Simulation summary

| crystal | space group | case | method | result | experiment |
|---|---|---|---|---|---|
| Ni2In-type strontium fluoride | - | under 3 GPa | HSE06 | strong optical absorption onset E_onset at 10 μm⁻¹ 9.788 eV; reflectance at 589 nm 4.146 %; n(589 nm) 1.511; Im(ñ) at 589 nm 0.000; n(193 nm) 1.591; Im(ñ) at 193 nm 0.000 | SrF2 (Fm-3m) at ambient pressure: refractive index = 1.442 (at 589 nm, 298 K) |
| Ga₆As₃P₂Sb | #8 | +3% uniaxial strain parallel to [001] | HSE06 | strong optical absorption onset E_onset at 10 μm⁻¹ 1.772 eV; reflectance at 589 nm 41.39 %; n(193 nm) 1.377; Im(ñ) at 193 nm 2.769 | - |
| In₂GeF₆ | #12 | - | HSE06 | strong optical absorption onset E_onset at 10 μm⁻¹ 3.664 eV; reflectance at 589 nm 10.64 %; n(589 nm) 1.968; Im(ñ) at 589 nm 0.000; n(193 nm) 1.231; Im(ñ) at 193 nm 0.770 | - |
| NaLiRaSnTe₄ | #82 | - | PBEsol | strong optical absorption onset E_onset at 10 μm⁻¹ 1.886 eV; reflectance at 589 nm 37.93 %; n(589 nm) 3.636; Im(ñ) at 589 nm 1.393; n(193 nm) 1.300; Im(ñ) at 193 nm 1.940 | - |
| anorpiment (diarsenic trisulfide) | - | under 1 GPa | rev-vdW-DF2 | strong optical absorption onset E_onset at 10 μm⁻¹ 2.204 eV; reflectance at 589 nm 35.51 %; n(589 nm) 3.925; Im(ñ) at 589 nm 0.304; n(193 nm) 1.497; Im(ñ) at 193 nm 1.999 | As2S3 (amorphous) at ambient pressure: refractive index = 2.4 (at 2000 nm) |
| LaF₃ (lanthanum trifluoride) | #194 | +2% uniaxial strain parallel to [0001] | HSE06 | strong optical absorption onset E_onset at 10 μm⁻¹ 9.878 eV; reflectance at 589 nm 5.487 %; n(589 nm) 1.612; Im(ñ) at 589 nm 0.000; n(193 nm) 1.711; Im(ñ) at 193 nm 0.000 | unstrained LaF3 (P-3c1): refractive index = 1.6 (single crystal, at 550 nm, birefringent) |
| γ-tellurium dioxide | #19 | - | r2SCAN | strong optical absorption onset E_onset at 10 μm⁻¹ 3.871 eV; reflectance at 589 nm 15.34 %; n(589 nm) 2.288; Im(ñ) at 589 nm 0.000; n(193 nm) 2.211; Im(ñ) at 193 nm 1.318 | TeO2 (P41212): refractive index = 2.26 (at 633 nm) |
| Bi₃GaS₃Te₃ | #6 | (001) plane strained biaxially by +1.2% | evGW0@r²SCAN | strong optical absorption onset E_onset at 10 μm⁻¹ 2.174 eV; reflectance at 589 nm 41.89 %; n(589 nm) 4.636; Im(ñ) at 589 nm 0.384; n(193 nm) 0.928; Im(ñ) at 193 nm 1.845 | - |
| Ba₃As₂S₈ | #164 | - | DD-r²SCANH | strong optical absorption onset E_onset at 10 μm⁻¹ 4.327 eV; reflectance at 589 nm 15.25 %; n(589 nm) 2.282; Im(ñ) at 589 nm 0.000; n(193 nm) 2.909; Im(ñ) at 193 nm 1.018 | - |
| CdTiO₃ (cadmium titanium oxide) | #62 | +0.8% uniaxial strain parallel to [001] | r2SCAN | strong optical absorption onset E_onset at 10 μm⁻¹ 3.003 eV; reflectance at 589 nm 21.63 %; n(589 nm) 2.739; Im(ñ) at 589 nm 0.000; n(193 nm) 1.815; Im(ñ) at 193 nm 1.178 | - |
| SbN9 | R-3 | at 2 GPa | HSE06+D3 | strong optical absorption onset E_onset at 10 μm⁻¹ 4.677 eV; reflectance at 589 nm 13.32 %; n(589 nm) 2.149; Im(ñ) at 589 nm 0.000; n(193 nm) 1.830; Im(ñ) at 193 nm 1.229 | - |
| NaLiRaSnS₄ | #82 | - | HSE06 | strong optical absorption onset E_onset at 10 μm⁻¹ 4.320 eV; reflectance at 589 nm 13.50 %; n(589 nm) 2.162; Im(ñ) at 589 nm 0.000; n(193 nm) 2.873; Im(ñ) at 193 nm 1.261 | - |
| chalcopyrite magnesium silicon arsenide | - | (100) plane strained biaxially by -3% | r2SCAN | strong optical absorption onset E_onset at 10 μm⁻¹ 2.633 eV; reflectance at 589 nm 30.75 %; n(589 nm) 3.490; Im(ñ) at 589 nm 0.008; n(193 nm) 1.644; Im(ñ) at 193 nm 2.482 | - |
| chalcopyrite AGS | - | (100) plane strained biaxially by +2.4% | HSE06 | strong optical absorption onset E_onset at 10 μm⁻¹ 3.476 eV; reflectance at 589 nm 19.85 %; n(589 nm) 2.607; Im(ñ) at 589 nm 0.002; n(193 nm) 2.495; Im(ñ) at 193 nm 1.369 | unstrained AgGaS2 (chalcopyrite, I-42d): refractive index = 2.4 |
| Nb₂MoO₈ | #35 | in the unit cell of V₂MoO₈ | HSE06 | strong optical absorption onset E_onset at 10 μm⁻¹ 4.002 eV; reflectance at 589 nm 15.33 %; n(589 nm) 2.287; Im(ñ) at 589 nm 0.000; n(193 nm) 2.707; Im(ñ) at 193 nm 1.329 | - |
| Cr₃AgO₈ | #12 | - | r2SCAN | strong optical absorption onset E_onset at 10 μm⁻¹ 1.364 eV; reflectance at 589 nm 25.91 %; n(589 nm) 2.501; Im(ñ) at 589 nm 1.115; n(193 nm) 1.596; Im(ñ) at 193 nm 1.173 | - |
| Rb2Ag2SnSe4 | C222 | - | PBEsol | strong optical absorption onset E_onset at 10 μm⁻¹ 2.399 eV; reflectance at 589 nm 21.66 %; n(589 nm) 2.684; Im(ñ) at 589 nm 0.363; n(193 nm) 1.689; Im(ñ) at 193 nm 1.879 | - |
| InAl₄As₄Sb | #119 | - | EV93 | strong optical absorption onset E_onset at 10 μm⁻¹ 2.443 eV; reflectance at 589 nm 32.96 %; n(589 nm) 3.690; Im(ñ) at 589 nm 0.150; n(193 nm) 1.054; Im(ñ) at 193 nm 2.471 | - |
| Rb₂TeO₂F₄ | #87 | -2.25% uniaxial strain parallel to [100] | GW (G₀W₀@r²SCAN) | strong optical absorption onset E_onset at 10 μm⁻¹ 8.416 eV; reflectance at 589 nm 3.177 %; n(589 nm) 1.434; Im(ñ) at 589 nm 0.000; n(193 nm) 1.514; Im(ñ) at 193 nm 0.000 | - |
| Mg₃ZnS₃Te | #6 | - | TASK | strong optical absorption onset E_onset at 10 μm⁻¹ 4.878 eV; reflectance at 589 nm 11.70 %; n(589 nm) 2.040; Im(ñ) at 589 nm 0.000; n(193 nm) 2.615; Im(ñ) at 193 nm 0.874 | - |
| BaSrO₄ | #12 | under 16 GPa | r2SCAN | strong optical absorption onset E_onset at 10 μm⁻¹ 7.061 eV; reflectance at 589 nm 10.12 %; n(589 nm) 1.933; Im(ñ) at 589 nm 0.000; n(193 nm) 2.294; Im(ñ) at 193 nm 0.015 | - |
| Be₈CoIrAl₂ | #115 | under 3 GPa | PBEsol | strong optical absorption onset E_onset at 10 μm⁻¹ 1.067 eV; reflectance at 589 nm 49.36 %; n(589 nm) 4.685; Im(ñ) at 589 nm 2.165; n(193 nm) 2.033; Im(ñ) at 193 nm 2.655 | - |
| Be₃ZnS₃Te | #6 | - | PBE0 | strong optical absorption onset E_onset at 10 μm⁻¹ 5.146 eV; reflectance at 589 nm 16.72 %; n(589 nm) 2.384; Im(ñ) at 589 nm 0.000; n(193 nm) 3.467; Im(ñ) at 193 nm 0.978 | - |
| HfTi₂S₄Se₂ | #164 | in the unit cell of HfZr₂S₄Se₂ | rev-vdW-DF2 | strong optical absorption onset E_onset at 10 μm⁻¹ 1.073 eV; reflectance at 589 nm 32.53 %; n(589 nm) 3.101; Im(ñ) at 589 nm 1.252; n(193 nm) 1.440; Im(ñ) at 193 nm 1.398 | - |
| Cu₂B₂S₃Se | #7 | ε = +3% along [100], all other strain components zero | r2SCAN | strong optical absorption onset E_onset at 10 μm⁻¹ 2.963 eV; reflectance at 589 nm 26.98 %; n(589 nm) 3.161; Im(ñ) at 589 nm 0.001; n(193 nm) 2.760; Im(ñ) at 193 nm 1.316 | - |
| Cd5S4Se | I4/m | +2% uniaxial strain along [001] | HSE03 | strong optical absorption onset E_onset at 10 μm⁻¹ 2.971 eV; reflectance at 589 nm 26.09 %; n(589 nm) 3.088; Im(ñ) at 589 nm 0.008; n(193 nm) 1.604; Im(ñ) at 193 nm 1.965 | - |
| ZnO2 | Pa-3 | +3% uniaxial strain along [110], other dimensions held | DD-PBE0 | strong optical absorption onset E_onset at 10 μm⁻¹ 5.205 eV; reflectance at 589 nm 8.434 %; n(589 nm) 1.819; Im(ñ) at 589 nm 0.000; n(193 nm) 1.991; Im(ñ) at 193 nm 0.275 | - |
| Sr2SnF8 | C2/m | - | HLE17 | strong optical absorption onset E_onset at 10 μm⁻¹ 7.338 eV; reflectance at 589 nm 2.752 %; n(589 nm) 1.398; Im(ñ) at 589 nm 0.000; n(193 nm) 1.540; Im(ñ) at 193 nm 0.018 | - |
| MgGa₂Te₄ | #5 | - | HSE12 | strong optical absorption onset E_onset at 10 μm⁻¹ 2.913 eV; reflectance at 589 nm 24.82 %; n(589 nm) 2.985; Im(ñ) at 589 nm 0.000; n(193 nm) 2.016; Im(ñ) at 193 nm 2.495 | - |
| AgAlGeS₄ | #82 | - | HSE06 | strong optical absorption onset E_onset at 10 μm⁻¹ 3.583 eV; reflectance at 589 nm 18.99 %; n(589 nm) 2.545; Im(ñ) at 589 nm 0.000; n(193 nm) 2.832; Im(ñ) at 193 nm 1.915 | - |
| Ag2HfSSe2 | C2/m | - | r2SCAN | strong optical absorption onset E_onset at 10 μm⁻¹ 2.057 eV; reflectance at 589 nm 31.88 %; n(589 nm) 3.514; Im(ñ) at 589 nm 0.507; n(193 nm) 1.999; Im(ñ) at 193 nm 1.537 | - |
| MgZn₅SiO₈ | #71 | - | r2SCAN | strong optical absorption onset E_onset at 10 μm⁻¹ 4.472 eV; reflectance at 589 nm 10.57 %; n(589 nm) 1.964; Im(ñ) at 589 nm 0.000; n(193 nm) 2.203; Im(ñ) at 193 nm 0.660 | - |